Simulation summary

According to DD-PBE0 on HSE06 geometries, the vacancy in diamond-cubic germanium (space group Fd-3m, cubic) (at the measured lattice, charge -2, spin 1, about C3v symmetry, nucleus: Ge with 4 Ge at 2.45 to 2.46 Å, 4.27 Å from the atom with the most spin, mean of 3 alike) (remark: the ground state is unsure; probably depends on the cell's size; sensitive to the k-mesh; the isotropic part lacks core polarization) has an isotropic ⁷³Ge hyperfine coupling a of -2.45 MHz and an axial ⁷³Ge hyperfine coupling b (A∥ = a + 2b) of -0.67 MHz.